{"compound": "wurtzite AlN", "system": "neutral point defect Li_{i}, 36 atoms/cell", "method": "GGA-PBEsol", "largest shift of a host atom [Å]": 0.129}
{"compound": "beta-Ge3N4", "space_group": "P63/m, hexagonal", "system": "neutral point defect H_{i}, 28 atoms/cell", "method": "GGA-PBEsol", "largest shift of a host atom [Å]": 0.204}